Computed values

With DFT-PBEsol, we obtain for the Ti-Mo-Al compound Ti3MoAl8 (space group Imm2, orthorhombic) a lattice constant a of 3.901 Å, a lattice constant b of 3.923 Å and a lattice constant c of 24.08 Å. With DFT (LDA), we obtain for Pb3CdSn2Te3Se3 (space group Amm2, orthorhombic) a density of states within about 0.4 eV of the Fermi level of 0.116 states/eV per atom.